According to PBEsol+DMFT, RhRu (Pm3̄m) (constrained to the RhAl lattice) has a maximum dynamically screened moment of a d shell in the paramagnetic state of 0.365 μB, a largest unscreened (instantaneous) d-shell local moment of 1.640 μB and a mass enhancement m*/m of 1.377.

At the PBEsol+DMFT level, CoAuCu (P3m1) (+3% biaxial strain in the (11-20) plane) shows a maximum dynamically screened moment of a d shell in the paramagnetic state of 1.609 μB, a largest unscreened (instantaneous) d-shell local moment of 1.865 μB and a mass enhancement m*/m of 6.699.